DFT results

formula & symmetry & theory & remark & result \\
\hline
Fr$_2$Li$_3$Br$_5$ & C2/m, No. 12 & DFT (PBEsol) & - & mean high-frequency relative permittivity 3.081; directionally averaged long-wavelength refractive index 1.755 \\
iridarsenite (IrAs$_2$) & - & OFR2 & - & calculated smallest valence-to-conduction band gap at the same k-point 1.034 eV \\
Cs$_4$RbCuO$_2$Te & P4/mmm, No. 123 & hybrid DFT (HSE06) & doubtful: it includes the strain energy of another functional's geometry & E$_f$ -1.05 eV/atom \\
ordered Ga$_{0.2}$Al$_{0.8}$Sb & I$\bar{4}$m2, No. 119 & DFT (r2SCAN) & - & m$_e$* 0.17 m0 \\